First-principles data

When the reaction (CH3)2NNH2* → N(CH3)2* + NH2* on Rh(111) precovered with 9.9 F per nm² (1.01 nm² cell) is calculated with harmonic transition-state theory on RPBE//rev-vdW-DF2 (remark: the barrier may be too high, as the path starts above the reactants' lowest state; may be too fast, as any rise to the separated fragments isn't counted), the decadic logarithm of the forward rate coefficient in s⁻¹ at 200 °C is -5.9, the decadic logarithm of the forward rate coefficient in s⁻¹ at 300 °C is -2.7 and the decadic logarithm of the forward rate coefficient in s⁻¹ at 400 °C is -0.5.

When the reaction H2O* → OH* + H* on Ir(111) precovered with 1.9 hfac per nm² (1.61 nm² cell, hfac: hexafluoroacetylacetonate) is calculated with harmonic transition-state theory on RPBE//rev-vdW-DF2 (remark: the layer rearranges into a higher form than its reference, and a lower one may exist; the reactant is unbound in this method, so this means little), the decadic logarithm of the forward rate coefficient in s⁻¹ at 200 °C is 3.7, the decadic logarithm of the forward rate coefficient in s⁻¹ at 300 °C is 5.3 and the decadic logarithm of the forward rate coefficient in s⁻¹ at 400 °C is 6.5.

We ran harmonic transition-state theory on r²SCAN+rVV10//rev-vdW-DF2 on adsorbed HCOOH → adsorbed HCOO + adsorbed H on Ru(10-15) bearing 1.2 adsorbed chd per nm² (1.69 nm² cell, chd: 1,3-cyclohexadiene) (remark: the same calculation in rev-vdW-DF2 missed its lab check on clean surfaces' barriers) and found that its decadic logarithm of the forward rate coefficient in s⁻¹ at 200 °C is 10.8, its decadic logarithm of the forward rate coefficient in s⁻¹ at 300 °C is 11.3, its decadic logarithm of the forward rate coefficient in s⁻¹ at 400 °C is 11.7 and its log10 of the reverse rate constant in s⁻¹ at 300 °C, per site at unit coverages is -1.3.